{"formula": "ScAg3AsPO8", "sg": "Cm", "xc": "rMS-RPBEl", "remark": "doubtful: the cell and its end members may not have kept one structure", "enthalpy of mixing ΔH_mix from the C2/m end members ScAg3As2O8 and ScAg3P2O8 [meV/atom]": 3.145}